| Compound | Space group | System | experimental value | Theory | Remark | Result |
|---|---|---|---|---|---|---|
| a-InZnO (In:Zn = 5:1) | - | H atom (of a hydroxyl; nearest O at 1.002 and 1.72 Å; its O has In at 2.10 Å (which has 4 O), In at 2.29 Å (6 O), In at 2.38 Å (6 O)) at interstitial H (charge +1; as a hydroxyl; nearest metals In at 2.5 Å, In at 2.7 Å, In at 2.8 Å, In at 2.8 Å and In at 2.9 Å) | - | r²SCAN | such values missed their lab check, which had only other elements; a learned potential made the glass | ²H quadrupole coupling constant C_Q 0.191 MHz; η (EFG) 0.04 |
| amorphous In-Ga-Zn oxide (In:Ga:Zn = 1:2:1) | - | O atom (bonded to 2 In, 1 Ga and 1 Zn at 1.96 to 2.16 Å), defect-free, quenched sample 2 | - | LAK on r²SCAN geometries | such values missed their lab check; a learned potential made the glass | ¹⁷O quadrupolar coupling constant C_Q 1.62 MHz |
| β-Si3N4(0001) functionalized with Si-H (6.0 nm⁻²) and NH (6.0 nm⁻²) | - | Mo(CO)6 adsorbed, slab cell with a surface area of 1.50 nm² | - | ωB97M-V//r²SCAN+rVV10 | not checked against measurements | energy change on adsorption of the intact molecule (negative if bound) -0.54 eV |
| an O vacancy in a stack of amorphous SiO2 between W(110) electrodes with 1.8 more O per nm² | - | 1.7 Å from the electrode's outer plane at interface 1, at a site bonded to 1 Si + 2 W, 8.8×10¹³ per cm² | - | PBEsol | one site in one model; not checked against measurements | E^f at EF of the metal electrode, vs. O2 molecules 3.67 eV; energy cost of moving oxygen from this site to an interstitial site deep in the electrode (negative when favourable) 3.88 eV; O transfer energy from this site to the nearer interface (negative = favourable) -0.55 eV |
| W(C2H5)F2* on W(110) | - | - | - | rev-vdW-DF2 | - | d(C–C) in the adsorbate 1.53 Å; maximum W–F bond distance in the adsorbate 2.12 Å |
| gas-phase reaction PdCp(allyl) + NH3 → Pd(allyl)(NH2) + CpH | - | - | - | PBE0-D3(BJ) | - | size of the imaginary frequency along the reaction coordinate at the transition state 531 cm⁻¹; transition-state N-H bond length (bond being broken) 1.570 Å; transition-state Pd-C bond length (bond being broken) 3.134 Å; TS C-H bond distance (bond being made) 1.218 Å; TS Pd-N bond distance (bond being made) 2.050 Å |
| isolated Al⁰–P⁰ atom pair | - | collision treated classically, repulsive wall only, lowest state found, as a function of relative translational energy | - | scalar-relativistic MP2 | not checked against measurements | σm at 100 eV 2.72 Å²; σm at 300 eV 1.45 Å²; σm at 1000 eV 0.674 Å²; σm at 3000 eV 0.267 Å² |
| ZrN | Fm-3m | H trapped at a vacancy of Zr, H next to 1 N | - | r²SCAN | - | smallest ħω of the three localized H modes in a rigid host lattice 84 meV; H LVM energy (middle of 3 modes, fixed host) 84 meV; vibrational quantum hν of H in a rigid host (stiffest of three modes) 392 meV |
| rock salt MgO | - | H-H pair (H_i–H_i), charge 0, atom: O with 1 H at 1.11 Å and 3 Mg at 1.92 to 1.93 Å, 1.1 Å from the defect | - | r²SCAN | - | QTAIM atomic charge of O in the ground state -1.51 e; Bader charge difference Δq of O (defective minus pristine crystal) 0.16 e |
| gas-phase abstraction Ir(EtCp)(cod) + CH3 → Ir(cyclo[CH2CH2CHCHCH2CHCHCH])(EtCp) + CH4 | - | cod: 1,5-cyclooctadiene | - | ωB97X-D3(BJ) | - | entropy of reaction at 298 K and 1 bar 0.9 J/(mol K); ZPE contribution to the enthalpy of reaction 1.6 kJ/mol |
| Nb(110) whose terrace holds 0.8 F atoms per nm² | - | etch step *NbO + *F → NbOF(g) (the Nb is an adatom, and takes F from the terrace), A = 1.23 nm² per surface cell | - | r²SCAN+rVV10 | - | ZPE correction to the activation energy -0.02 eV |
| the gas-phase oxidative addition Ru(CO)3 + CH3CH2I → Ru(C2H5)I(CO)3 | - | - | - | r²SCAN-D4//ωB97X-D3(BJ) | the same calculation in ωB97M-V missed its lab check on transition metals' reaction enthalpies | ΔH of reaction at 298 K -220.5 kJ/mol |
| TiN | Fm-3m | under a constant hydrostatic pressure of 8 GPa | TiN (Fm-3m) at ambient pressure: a = 4.23 Å | r²SCAN | - | a 4.196 Å |
| surface step Al(CH3)3Cl* + TaCl4* → Al(CH3)2Cl* + Ta(CH3)Cl4* on the aluminum-terminated (110) face of Al3Ta | - | - | - | harmonic transition-state theory on rev-vdW-DF2 | this method missed its lab check on barriers; the program warned about an electronic state | log10 of the forward rate coefficient in s⁻¹ per surface site at 200 °C, for unit coverages of the reactants -2.6; log10 of the forward rate coefficient in s⁻¹ per surface site at 300 °C, for unit coverages of the reactants -0.1; log10 of the forward rate coefficient in s⁻¹ per surface site at 400 °C, for unit coverages of the reactants 1.7 |
| surface formed by adsorbing 10.6 Cl per nm² on clean NiSi(010) (Miller indices in the Pnma cell whose shortest axis is b) | - | A = 1.13 nm² per surface cell | - | RPBE//r²SCAN+rVV10 | a rebuilt layer, which a real surface needn't reach; the starting surface has a lower form | work function Φ 5.18 eV; change in work function from the unmodified surface 0.63 eV |
| cyclopentadienyl on Al3Sc(111) with mixed Al–Sc termination | - | lateral cell area: 2.03 nm² | - | rev-vdW-DF2 | - | WF at 0.5 per nm² 4.24 eV; average Bader charge per adsorbate at a coverage of 0.5 nm⁻² -0.59 e; WF at 1.0 per nm² 4.09 eV; average Bader charge per adsorbate at a coverage of 1.0 nm⁻² -0.60 e; WF at 1.5 per nm² 4.01 eV; average Bader charge per adsorbate at a coverage of 1.5 nm⁻² -0.61 e |
| Ba-doped polar orthorhombic ZrO2 (Pca2₁) with Ba on 3.12% of cation sites and charge-compensating vacancies on 1.56% of O sites | - | Zr31BaO63 SQS (one configuration), (111) film, in-plane strain +3% biaxial, single domain, long axis labelled 1, polarization axis labelled 3 with its sense taken from the fluorite parent | - | LDA | not checked against measurements | elastic stiffness constant C11 284 GPa; elastic stiffness constant C22 340 GPa; elastic stiffness constant C33 345 GPa; elastic stiffness constant C23 106 GPa; elastic stiffness constant C13 84 GPa; elastic stiffness constant C12 104 GPa |
| Ti at the coincidence boundary between Ru (0001) and hexagonal wurtzite AlN (000-1) terminated by N | - | lowest-energy site, one solute atom per 0.76 nm², 4:3 surface unit cell match, twist angle 30°, AlN strain 0.5% and 0.5% | - | r²SCAN | an idealized interface, with no sites tried inside the AlN | r_min(Ti–N) measured from the solute 2.30 Å; r_min(Ti–Ru) measured from the solute 2.58 Å; r_min(Ti–Al) measured from the solute 2.82 Å; QTAIM charge of the Ti solute 1.58 e; Voronoi cell volume of the Ti solute 13.1 Å3 |
| BN | F-43m | vacancy-C pair (V_N–C_N), most stable geometry for each charge state | - | r²SCAN | not checked against measurements | relaxation volume in charge state 0 0.9 Å3; lowest (most negative or least positive) strain derivative of the formation energy among defect orientations, (001) biaxial tension, q = 0 -45 meV/%; largest (most positive or least negative) strain derivative of the formation energy among defect orientations, (001) biaxial tension, q = 0 -15 meV/%; strain derivative of the defect formation energy for uniaxial stress along [110] (tensile strain positive), charge state 0, minimum over defect orientations -35 meV/%; dE_f/dε for uniaxial stress ∥ [110] (ε > 0 in tension, q = 0, max. over orientations) -8 meV/% |
| amorphous In-Ga-Zn-O (In:Ga:Zn = 1:3:2) | - | O atom (bonded to 1 In, 2 Ga and 1 Zn; 2.45 Å from the defect) at interstitial H (charge +1; as a hydroxyl; nearest metals Zn at 2.4 Å, Zn at 2.5 Å, In at 2.6 Å, Ga at 2.6 Å and In at 2.7 Å) | - | r²SCAN | not checked against measurements; a learned potential made the glass; without the cell's charged background, about 0.2 eV higher per unit of positive charge; with the core hole its sign may differ | initial-state chemical shift of the O 1s binding energy from its mean in the defect-free film -0.43 eV; O 1s binding energy shift in the initial-state approximation, relative to the same atom without the defect 0.04 eV |
| bare anatase TiO2(101) | - | Cl atom (bonded to Ti of the surface; one of 2 alike) of the adsorbed product of the step HfCl3* → HfCl2* + Cl* (earlier: HfCl4 dissociates at its bond to Cl), coverage 0.86 per nm² | - | HSE06 ΔSCF on r²SCAN+rVV10 geometries | not checked against measurements; the product may have lower forms | Cl 2p3/2 CLS vs. Hf-bonded Cl in gas-phase HfCl4 -3.08 eV |
| SiH3(NEt2) adsorbed on bare α-Al2O3(0001) | - | coverage 0.73 per nm², intact | - | HSE06-D3//r²SCAN+rVV10 | not checked against measurements; partly dissociated, with a bond stretched by over 18%; at best metastable, as a reacted form is lower in r2SCAN+rVV10 | energy of adsorption, negative when adsorption is favorable -2.57 eV |
| Fe(C6H4NO2)(H2O)4²⁺ (aq) | - | octahedral, sextet, ligand bound by 1 carboxyl O and 1 ring N; ligand, in any protonation state: picolinate | - | ωB97M-V/SMD//B3LYP-D4 with no outer waters | - | intrinsic atomic orbital (IAO) charge of the Fe atom 1.95 e; intrinsic atomic orbital charge on the picolinate ligand -0.52 e; average IAO charge per water ligand 0.14 e; net atomic charge of the most positive H from IAO population analysis 0.453 e; Fe atomic spin density 4.36 |
| GaN(0001) with 75% of the surface Ga atoms bearing OH and 25% bearing H2O | - | reaction OH* + BuSH → SBu* + H2O (BuSH = butanethiol), lateral cell area 1.05 nm², under 10 Pa of gas | - | transition-state theory on r²SCAN+rVV10 | not checked against measurements; other bonds change too; the polar slab has an unscreened field; the slab has a lower form | −kB d ln k_des/d(1/T) of the gaseous product at 250 °C 0.49 eV; log₁₀ of the Arrhenius prefactor for desorption of the gaseous reaction product, in s⁻¹, at 250 °C 16.6; 250 °C desorption rate constant of the gaseous product, as log10(k/s⁻¹) 11.9 |